Simulation summary

ordered HfGa<sub>0.75</sub>Al<sub>0.25</sub> (space group Pmm2, no. 25); DFT-r2SCAN; stiffness coefficient c<sub>44</sub>: 71.1 GPa; stiffness coefficient c<sub>55</sub>: 60.4 GPa; stiffness coefficient c<sub>66</sub>: 143 GPa